{"formula": "Na2Li4W3O12", "sg": "P-1", "xc": "MACE-MPA-0 (machine-learned potential)", "atomic volume [Å3/atom]": 16.0}
{"formula": "Mg₅SeS₃Te", "sg": "Cm, #8", "xc": "r²SCAN", "atomic volume [Å3/atom]": 19.9}
{"formula": "Mn₃Fe₃Sn₂", "sg": "Pm, #6", "xc": "PET-OMat-S (machine-learned potential)", "atomic volume [Å3/atom]": 14.4}
{"formula": "CsRb₃Pd₂H₈", "sg": "P4̄, #81", "xc": "mBEEF", "atomic volume [Å3/atom]": 22.9}
{"formula": "TiPt₃Ag₂", "sg": "P2/m, #10", "xc": "PBEsol", "atomic volume [Å3/atom]": 15.4}
{"formula": "Ca3Al2Ge4", "sg": "C2/m", "xc": "PET-OMAD-S (machine-learned potential)", "atomic volume [Å3/atom]": 21.6}
{"formula": "CaMgTi₄O₈", "sg": "Amm2, #38", "xc": "r²SCAN", "atomic volume [Å3/atom]": 10.2}
{"formula": "CrSeI", "sg": "Pmmn, #59", "xc": "rVV10", "atomic volume [Å3/atom]": 27.8}
{"formula": "YWB₄", "sg": "Pbam, #55", "xc": "r²SCAN", "atomic volume [Å3/atom]": 10.6}
{"formula": "As₂PTe₃", "sg": "Cm, #8", "xc": "rVV10", "atomic volume [Å3/atom]": 27.9}
{"formula": "SrCa₃Rh₂Ag₂N₂", "sg": "Fmmm, #69", "xc": "HSE06", "atomic volume [Å3/atom]": 20.2}
{"formula": "Ta₂MnIn", "sg": "P4/mmm, #123", "xc": "r²SCAN", "atomic volume [Å3/atom]": 17.0}
{"formula": "InGa₃AlAs₃Sb₂", "sg": "Cm, #8", "xc": "PBEsol", "atomic volume [Å3/atom]": 26.2}
{"formula": "Sc3Ru3Ge2Si", "sg": "P-62m", "xc": "r²SCAN", "atomic volume [Å3/atom]": 15.8}
{"formula": "CuZnGaS₃", "sg": "Cm, #8", "xc": "PET-OMat-S (machine-learned potential)", "atomic volume [Å3/atom]": 19.5}
{"formula": "NaPbIrH₆", "sg": "F4̄3m, #216", "xc": "HSE06", "atomic volume [Å3/atom]": 11.4}